With r²SCAN, we obtain for niobium at the Σ3 (112)[1$\bar{1}$0] symmetric tilt grain boundary in fcc rhodium (one segregated atom for every 0.71 nm² of boundary) (remark: not checked against measurements) a free-surface segregation energy from a substitutional site in bulk Rh (negative if bound) (solute at its most stable site on either fracture surface) of -0.27 eV.